Computed values

| Formula | Case | Method | Remark | Closest selenium–yttrium distance, charge state -1 [Å] | off-centre displacement of the Se atom at charge -1 [Å] |
|---|---|---|---|---|---|
| C-type Y2O3 | Se substitutional on O | DFT (r2SCAN) | this charge state isn't settled | 2.55 | 0.50 |